First-principles data

formula & symmetry & system & functional & DD-RSH-CAM ionization potential [eV] & E_vac − E_CBM (DD-RSH-CAM) [eV] & expt. \\
\hline
Cl2 S2 Zr1 & P1̄ & (001) surface & DD-RSH-CAM, with the vacuum from r²SCAN+rVV10 & 7.16 & 4.04 & - \\
Be2 Se1 Te1 & P4̄m2 & (112) surface & DD-RSH-CAM, with the vacuum from r²SCAN+rVV10 & 5.93 & 3.14 & - \\
ZnTeO4 & P21/c & (11-1) surface & DD-RSH-CAM, with the vacuum from r²SCAN+rVV10 & 9.89 & 6.01 & - \\
wurtzite AlAs & - & (101̄0) surface & DD-RSH-CAM, with the vacuum from r²SCAN+rVV10 & 5.80 & 3.27 & AlAs (F-43m): ionisation energy 6 eV; AlAs (zincblende, F-43m): electron affinity 3.5 eV (298 K) \\
As2 Au3 K3 & R3̄m & (0001) surface & DD-RSH-CAM, with the vacuum from r²SCAN+rVV10 & 3.05 & 1.28 & - \\
Be1 Cu1 Se2 Tl1 & Cmme & (010) surface & DD-RSH-CAM, with the vacuum from r²SCAN+rVV10 & 4.21 & 2.39 & - \\
Lu1 O4 Sb1 & Cmmm & (010) surface & DD-RSH-CAM, with the vacuum from r²SCAN+rVV10 & 9.51 & 4.89 & - \\
Be2PoTe & R3m & (11-20) surface & DD-RSH-CAM, with the vacuum from r²SCAN+rVV10 & 5.29 & 2.84 & - \\